Simulation summary

Hf (space group P63/mmc), in shear on (0001) along [2-1-10], other stresses relaxed by r2SCAN => minimum acoustic wave modulus ρv_min² (17.5% shear strain) 2.2 GPa
cobalt aluminide (space group No. 221), stretched equally in all directions within (100), thickness unconstrained by r2SCAN (remark: run without spin, though a magnetic state lies lower at the highest stress) => ρv² of the softest acoustic branch as q → 0 (ε_biaxial = 4%) 27.3 GPa
SiO2 (space group P41212), α-cristobalite structure, in shear on (011) along [100], other stresses relaxed by r2SCAN => minimum acoustic wave modulus ρv_min² (35% shear strain) 14.8 GPa, minimum acoustic wave modulus ρv_min² (45.5% shear strain) 8.0 GPa, minimum acoustic wave modulus ρv_min² (47.2% shear strain) 2.8 GPa
GeTe (space group R3m), polar rhombohedral structure, in compression along [10-10], other stresses relaxed by r2SCAN => stiffness of the softest long-wavelength acoustic mode at 6% compressive strain 5.4 GPa, stiffness of the softest long-wavelength acoustic mode at 8% compressive strain 2.1 GPa
copper dialuminide (space group No. 140), C16, tension ∥ [110], all other σij = 0 by r2SCAN => minimum eigenvalue of the acoustic tensor at 2.5% tensile strain 13.3 GPa
ScN (space group Fm-3m), in tension along [110], other stresses relaxed by r2SCAN (remark: past the first instability in r2SCAN) => minimum eigenvalue of the acoustic tensor at 7.5% tensile strain 76.2 GPa, minimum eigenvalue of the acoustic tensor at 10% tensile strain 54.5 GPa, minimum eigenvalue of the acoustic tensor at 15% tensile strain 17.7 GPa, minimum eigenvalue of the acoustic tensor at 22.5% tensile strain -21.5 GPa
gallium antimonide (space group No. 216), (111)[112̄] shear with a fixed superimposed hydrostatic pressure of 8 GPa, other stresses relaxed to their hydrostatic values, stress and strain in excess of the hydrostatic preload by r2SCAN => minimum acoustic wave modulus ρv_min² (17.5% shear strain) 5.8 GPa
nickel disilicide (space group No. 225), CaF2-type, under pure shear stress on (001) along [100] by r2SCAN => minimum acoustic wave modulus ρv_min² (17.5% shear strain) 20.1 GPa
cadmium telluride (space group No. 216), hydrostatic tensile loading by r2SCAN (remark: past the first instability in r2SCAN) => minimum Christoffel stiffness over all directions and polarisations (12% mean linear strain) -2.8 GPa
ruthenium monosilicide (space group No. 221), uniaxial deformation normal to the (111) planes, Poisson effect suppressed by r2SCAN => minimum eigenvalue of the acoustic tensor at 6% tensile strain 59.5 GPa
CoSi2 (space group Fm-3m), fluorite-type structure, in shear on (111) along [1-10], other stresses relaxed by r2SCAN => minimum acoustic wave modulus ρv_min² (7% shear strain) 37.2 GPa, minimum acoustic wave modulus ρv_min² (10.5% shear strain) 24.6 GPa
titanium dioxide (space group No. 136), rutile structure, shear on the (010) plane in the [001] direction, remaining stresses relaxed to zero by r2SCAN (remark: past the first instability in r2SCAN) => minimum acoustic wave modulus ρv_min² (3.5% shear strain) 45.5 GPa, minimum acoustic wave modulus ρv_min² (7% shear strain) 44.5 GPa, minimum acoustic wave modulus ρv_min² (14% shear strain) 40.3 GPa, minimum acoustic wave modulus ρv_min² (21% shear strain) 33.1 GPa, minimum acoustic wave modulus ρv_min² (31.5% shear strain) 9.8 GPa
ZnO (space group P63mc), wurtzite structure, in uniaxial strain normal to (11-20), lateral lattice held by r2SCAN (remark: past the first instability in r2SCAN) => minimum eigenvalue of the acoustic tensor at 21% tensile strain -176.0 GPa
strontium fluoride (space group No. 225), CaF2-type, under pure shear stress on (001) along [100] by r2SCAN (remark: past the first instability in r2SCAN) => minimum acoustic wave modulus ρv_min² (28% shear strain) 8.4 GPa, minimum acoustic wave modulus ρv_min² (31.5% shear strain) 1.3 GPa, minimum acoustic wave modulus ρv_min² (35% shear strain) -7.7 GPa